DFT results

## tetragonal VBrF2 (I41/amd, No. 141)
r2SCAN+U results
largest atomic moment: 1.52 μB
magnetisation: 0.29 T
lead of parallel spins over the best other order: 7 meV per magnetic atom

## orthorhombic YV5Co3 (Pmma, No. 51)
r2SCAN results
volume: 14.4 Å³/atom

## wurtzite MgTe
G0W0 from r2SCAN results
calculated excess of the least direct gap over the band gap by G0W0, before the exciton: 0.00 eV

## orthorhombic HfZr2Ta2Al2Si (Cmcm, No. 63)
r2SCAN results
density: 8.97 g/cm³
energy above competing phases: 8 meV/atom
cohesive energy: 6.24 eV/atom
states at Fermi level: 0.35 per eV per atom

## CsBaBi (Pnma), (201) surface
r2SCAN+rVV10 results
surface energy: 0.40 J/m2

## trigonal ZrTa3Fe7Co (P3m1, No. 156)
r2SCAN results
largest atomic moment: 2.61 μB
magnetisation: 1.16 T
size of the spin polarisation at Fermi level: 26 %
lead of parallel spins over the best other order: 16 meV per magnetic atom

## orthorhombic ZnInTe (Imm2, No. 44)
r2SCAN+rVV10 results
volume: 27.9 Å³/atom

## monoclinic Ag4P3 (P21/m, No. 11)
r2SCAN+rVV10 results
volume: 18.2 Å³/atom

## cubic Sn3Sb2Se3 (Pm-3m, No. 221)
r2SCAN+rVV10 results
bulk modulus: 59 GPa

## monoclinic PdCrSe3 (P21/m, No. 11)
r2SCAN+rVV10 results
remark: the magnetic order is undecided
net moment: 0.63 μB/atom

## trigonal LaThN (P-3m1, No. 164)
r2SCAN+rVV10 results
density: 8.73 g/cm³
cohesive energy: 6.11 eV/atom

## MgCdO2 (I41/amd), (100) surface
r2SCAN results
surface energy: 0.81 J/m2

## monoclinic LiV7As8(20-1) slab (C2/m, No. 12)
r2SCAN results
surface energy: 1.26 J/m2

## rhombohedral Ti4Mn4Al (R-3, No. 148)
PBEsol results
largest atomic moment: 1.07 μB
magnetisation: 0.28 T
size of the spin polarisation at Fermi level: 45 %
lead of parallel spins over the best other order: 17 meV per magnetic atom

## rhombohedral LuFe2CrO6 (R3, No. 146)
r2SCAN results
density: 6.71 g/cm³
energy above competing phases: 61 meV/atom
cohesive energy: 5.79 eV/atom

## orthorhombic CaMo3N5 (Pma2, No. 28), no spin
r2SCAN results
volume: 11.9 Å³/atom